Computed values

HfTiOs2 [Fm-3m, cubic] / DFT-PBEsol / resistivity of a square wire of width 8 nm at 300 K, including spin-orbit coupling 42.8 uOhm cm
ZrTa2Tc2Os [Cmmm] / DFT-PBEsol / resistivity of a square wire of width 8 nm at 300 K, including spin-orbit coupling 18.1 uOhm cm
SrAcPt2Sb2 [P-3m1, trigonal] / DFT-PBEsol / resistivity of a square wire of width 8 nm at 300 K, including spin-orbit coupling 40.0 uOhm cm
ThGa2 [P6/mmm, hexagonal] / DFT-PBEsol / resistivity of a square wire of width 8 nm at 300 K, including spin-orbit coupling 58.8 uOhm cm